Calculated properties

Q: What does r2SCAN+U give for MnMoO4 (space group F-43m, no. 216)?
A: The density is 2.16 g/cm³ and the energy above competing phases is 83 meV/atom.
Experimentally, MnMoO4 (α, C2/m) has a density of 4.05 g/cm³ (297 K, pycnometry).

Q: What does r2SCAN give for PrBeAl2 (space group Cmcm, no. 63)?
A: The density is 4.38 g/cm³ and the states at Fermi level is 0.557 per eV per atom.

Q: What does r2SCAN give for NiZrS2 (space group Pnma, no. 62)?
A: The density is 5.17 g/cm³, the energy above competing phases is 11 meV/atom and the cohesive energy is 5.43 eV/atom.

Task: estimate the PBE result for PbI2 (space group C2/m).
Answer: density 5.14 g/cm³, energy above competing phases 76 meV/atom and cohesive energy 2.45 eV/atom
In the lab, PbI2 (P-3m1) shows a cohesive energy of 140.5 kcal/mol, or 2.031 eV per atom (298 K). In the lab, PbI2 (hexagonal, layered, P-3m1) shows a density of 6.2 g/cm³.

Task: estimate the r2SCAN result for paraelectric BaAl2O4.
Answer: density 4.07 g/cm³ and cohesive energy 6.26 eV/atom
Experimentally, BaAl2O4 (P63) has a density of 3.99 g/cm³.

Task: estimate the rev-vdW-DF2 result for AlZrO2N (space group P3m1, no. 156).
Answer: density 4.48 g/cm³ and energy above competing phases 262 meV/atom

Task: estimate the PBE result for Cs12Ag2S5 (space group P-1, no. 2).
Answer: density 3.22 g/cm³ and cohesive energy 2.28 eV/atom

Q: What does PBEsol give for Y2Ru3Al (space group P63/mmc)?
A: The density is 8.05 g/cm³ and the states at Fermi level is 1.11 per eV per atom.